Crystal	Space group	Theory	Remark	Result
Rb4CoBr6	#9	r²SCAN+U+rVV10	-	E_above_hull 54 meV/atom; volumetric mass density 3.60 g/cm³
Gd2WO6	#19	r2SCAN meta-GGA	-	electron band mass 9.70 m₀
CaLa2PtAl3Ge2	Amm2	r2SCAN meta-GGA	metallic, and in good metals electrons carry most of the heat	carrier thermal conductivity at room temperature according to the Wiedemann–Franz law 5.6 W/m·K; B/G ratio 1.87; longitudinal elastic wave velocity (vl) 4.54 km s⁻¹; vt 2.54 km s⁻¹; average sound velocity 2.83 km s⁻¹; Debye temperature (ΘD) 300 K; minimum lattice thermal conductivity 0.68 W/m·K
BaNbO2(AsO4)	#14	r²SCAN shifted to the HSE06 gap	-	direct optical absorption onset E_onset at 1 μm⁻¹ 5.40 eV; calculated absorption edge offset above Eg 0.12 eV; direct optical absorption onset E_onset at 10 μm⁻¹ 5.78 eV; absorption coefficient at 589 nm from direct transitions 0.00 per μm; ideal solar conversion efficiency of a 0.5 micron thick PV cell without phonon-assisted absorption 0.0 %
Ba8V7O22	#12	r²SCAN+U	-	pressure derivative of the band gap 10.9 meV/GPa; calculated ∂Eg/∂(ln V) -1.04 eV; calculated direct band gap deformation potential ∂Eg,dir/∂ln V -1.10 eV; fractional change in magnetic moment per fractional change in volume 0.12; bulk modulus B 95.5 GPa
K2ThI2Br4	I4/mmm	r²SCAN+rVV10	-	splitting of the top two valence bands 0.00 eV
ZrAuAl	P63mc	r2SCAN meta-GGA	-	B0 126 GPa
MnFePtAl	#216	r2SCAN meta-GGA	-	dNN(Fe–Al) 2.61 Å; dNN(Mn–Fe) 2.61 Å; dNN(Mn–Pt) 2.61 Å
Hf2NbIr	#123	r2SCAN meta-GGA	-	average partial charge on hafnium by Bader partitioning 1.22 e; average partial charge on niobium by Bader partitioning -0.52 e; average partial charge on iridium by Bader partitioning -1.91 e
Sc8NiSn2	#12	r2SCAN meta-GGA	-	volume 22.2 Å³ per atom
Y4Ga3Sn	#25	r2SCAN meta-GGA	-	DOS(EF) (with SOC) 0.56 per eV per atom
SrMgAu2Ge	Imm2	r2SCAN meta-GGA	-	ε2 at 3 eV excluding the intraband (Drude) term 10; ε2 at 5 eV excluding the intraband (Drude) term 5.4